Calculated properties

r²SCAN with the gap of HSE06, with independent particles gives monoclinic InTi2O5 (C2/m) (gap: HSE06, wavelength: 250, period: 100, width: 30, height: 150) a film's refractive index n at 250 nm of 2.79 and a film's extinction coefficient k at 250 nm of 1.22.